Relaxed structures from a DFT study of the reaction O-SiH3* + O → O-SiH2* + OH (hydrogen abstraction by a radical; following O-H* + SiH3(NiPr2) → O-SiH3* + HNiPr2; the grafted Si is bonded to one O of the surface) on α-cristobalite SiO2(101) with 4.9 single silanols per nm²

They can include metastable forms, forms that only their symmetry keeps from distorting, and reference structures, such as a clean host or a free molecule. Many lattices were held, and may come from another functional. Learned potentials proposed many of the starting structures, and made any amorphous part.

A slab (18 H, 65 O and 33 Si atoms, net moment 2 μB), relaxed in r2SCAN+rVV10 with the first 40 atoms held:
116
Lattice="12.8567 0 0 -2.0524 12.6918 0 0 0 25" pbc="T T F"
H 7.08 2.814 6
H 3.353 5.987 6
H -0.375 9.16 6
H 8.755 12.333 6
H 1.73 0.184 6.474
H 10.859 3.357 6.474
H 7.132 6.53 6.474
H 3.405 9.703 6.474
O 5.86 1.102 7.332
O 2.133 4.275 7.332
O 11.262 7.448 7.332
O 7.535 10.621 7.332
Si 6.589 2.542 7.355
Si 2.862 5.715 7.355
Si -0.866 8.888 7.355
Si 8.264 12.061 7.355
Si 2.254 0.294 7.843
O 9.266 0.518 7.774
Si 11.383 3.467 7.843
O 5.539 3.691 7.774
Si 7.656 6.64 7.843
O 1.812 6.864 7.774
Si 3.929 9.813 7.843
O 10.942 10.037 7.774
O 0 2.816 7.898
O 9.129 5.989 7.898
O 5.402 9.162 7.898
O 1.675 12.335 7.898
Si 5.232 0.017 8.345
O 2.383 1.84 8.29
Si 1.505 3.19 8.345
O 11.512 5.013 8.29
Si 10.634 6.363 8.345
O 7.785 8.186 8.29
Si 6.907 9.536 8.345
O 4.058 11.358 8.29
O 7.806 2.577 8.414
O 4.078 5.75 8.414
O 0.351 8.923 8.414
O 9.48 12.096 8.414
Si 9.102 1.719 8.849
Si 5.381 4.895 8.848
O 10.41 2.67 8.867
O 6.682 5.851 8.866
Si 1.65 8.064 8.855
O 2.953 9.019 8.868
Si 10.776 11.241 8.856
O -0.769 12.186 8.867
O 5.239 0.623 9.846
O 1.56 3.805 9.835
O 10.677 7.006 9.821
O 6.944 10.177 9.822
O 8.859 1.152 10.338
O 5.206 4.327 10.35
O 1.451 7.48 10.351
O 10.543 10.707 10.365
O 0.146 2.067 11.207
O 9.251 5.289 11.202
O 5.472 8.498 11.2
Si 4.63 0.36 11.318
Si 0.896 3.5 11.271
Si 10.02 6.715 11.26
Si 6.273 9.908 11.258
O 1.778 11.639 11.299
O -0.149 4.687 11.6
O 8.986 7.901 11.612
O 5.259 11.108 11.611
O 3.609 1.561 11.692
Si 9.397 1.327 11.854
Si 5.706 4.551 11.874
Si 1.926 7.642 11.891
Si 11.032 10.853 11.902
O 10.869 0.682 11.968
O -0.351 10.212 12.046
O 7.169 3.923 12.121
O 3.417 7.062 12.107
O 9.543 2.885 12.264
O 5.822 6.114 12.264
O 2.005 9.199 12.319
O 5.801 0.372 12.427
Si 12.378 1.096 12.359
O 2.044 3.52 12.417
Si 8.725 4.271 12.357
O 11.186 6.713 12.381
Si 4.955 7.474 12.35
O 7.431 9.889 12.386
Si 1.182 10.582 12.369
O -1.701 12.393 12.396
Si -0.372 5.814 12.743
O 8.381 0.552 12.836
Si 3.416 2.74 12.775
O 4.643 3.788 12.823
O 0.908 6.803 12.831
Si 8.743 9.023 12.756
O 10.012 10.023 12.847
Si 5.081 12.215 12.788
O 12.425 1.91 13.757
O 8.951 4.985 13.808
O 5.142 8.189 13.806
O 1.355 11.239 13.832
O -0.721 5.07 14.15
O 3.305 2.034 14.249
H -0.512 4.124 14.186
H 9.856 4.937 14.154
H 6.046 8.188 14.156
O 8.396 8.293 14.169
H 4.865 10.532 14.232
O 4.928 11.495 14.228
H 8.696 7.381 14.274
H 0.241 1.702 14.451
H 3.481 2.585 15.017
Si 1.196 11.483 15.426
H 1.833 0.707 15.624
O 1.395 1.604 15.663
H 2.454 12.016 15.996
H 0.733 10.25 16.111

A slab (17 H, 64 O and 33 Si atoms, net moment 1 μB), relaxed in r2SCAN+rVV10 with the first 40 atoms held:
114
Lattice="12.8567 0 0 -2.0524 12.6918 0 0 0 25" pbc="T T F"
H 7.08 2.814 6
H 3.353 5.987 6
H -0.375 9.16 6
H 8.755 12.333 6
H 1.73 0.184 6.474
H 10.859 3.357 6.474
H 7.132 6.53 6.474
H 3.405 9.703 6.474
O 5.86 1.102 7.332
O 2.133 4.275 7.332
O 11.262 7.448 7.332
O 7.535 10.621 7.332
Si 6.589 2.542 7.355
Si 2.862 5.715 7.355
Si -0.866 8.888 7.355
Si 8.264 12.061 7.355
Si 2.254 0.294 7.843
O 9.266 0.518 7.774
Si 11.383 3.467 7.843
O 5.539 3.691 7.774
Si 7.656 6.64 7.843
O 1.812 6.864 7.774
Si 3.929 9.813 7.843
O 10.942 10.037 7.774
O 0 2.816 7.898
O 9.129 5.989 7.898
O 5.402 9.162 7.898
O 1.675 12.335 7.898
Si 5.232 0.017 8.345
O 2.383 1.84 8.29
Si 1.505 3.19 8.345
O 11.512 5.013 8.29
Si 10.634 6.363 8.345
O 7.785 8.186 8.29
Si 6.907 9.536 8.345
O 4.058 11.358 8.29
O 7.806 2.577 8.414
O 4.078 5.75 8.414
O 0.351 8.923 8.414
O 9.48 12.096 8.414
Si 10.774 11.238 8.849
Si 9.108 1.719 8.853
O 10.409 2.677 8.865
Si 5.38 4.894 8.852
O 6.682 5.849 8.865
Si 1.65 8.065 8.854
O 2.953 9.021 8.867
O -0.773 12.187 8.869
O 5.248 0.626 9.844
O 1.535 3.821 9.829
O 10.674 7.014 9.817
O 6.929 10.181 9.821
O 10.519 10.662 10.335
O 8.93 1.15 10.353
O 5.199 4.327 10.355
O 1.455 7.492 10.354
O 0.125 2.111 11.241
O 9.236 5.315 11.201
O 5.474 8.512 11.223
Si 4.619 0.387 11.312
Si 0.878 3.545 11.272
Si 10.003 6.741 11.252
Si 6.265 9.927 11.265
O 1.76 11.67 11.302
O -0.16 4.735 11.614
O 8.967 7.928 11.594
O 5.253 11.132 11.617
O 3.614 1.607 11.657
Si 9.42 1.355 11.885
Si 5.694 4.545 11.883
Si 1.933 7.676 11.892
Si 11.039 10.82 11.857
O -0.348 10.164 11.979
O 10.891 0.732 12.119
O 7.165 3.93 12.122
O 3.413 7.077 12.115
O 9.547 2.92 12.268
O 5.804 6.109 12.268
O 2.03 9.235 12.309
O -1.657 12.373 12.278
O 5.781 0.393 12.435
Si 12.442 1.077 12.378
O 2.038 3.577 12.399
Si 8.715 4.298 12.359
O 11.164 6.756 12.379
Si 4.953 7.479 12.366
O 7.433 9.925 12.383
Si 1.162 10.595 12.352
Si -0.385 5.876 12.745
Si 8.737 9.045 12.747
O 8.366 0.589 12.833
Si 3.382 2.76 12.771
O 4.649 3.76 12.838
O 0.896 6.86 12.832
O 10.02 10.031 12.836
Si 5.074 12.244 12.79
O -0.192 1.763 13.841
O 8.94 5.016 13.808
O 5.136 8.182 13.825
O 1.246 11.261 13.823
H 0.696 1.682 14.216
O 3.046 2.116 14.23
H 9.844 4.969 14.154
O -0.755 5.172 14.167
H 6.041 8.202 14.172
O 8.388 8.312 14.158
O 4.941 11.544 14.24
H -0.37 4.305 14.345
H 8.693 7.402 14.267
H 4.778 10.595 14.264
H 3.731 1.607 14.674
Si 0.501 11.29 15.287
H 0.633 9.965 15.953
H 1.165 12.35 16.094
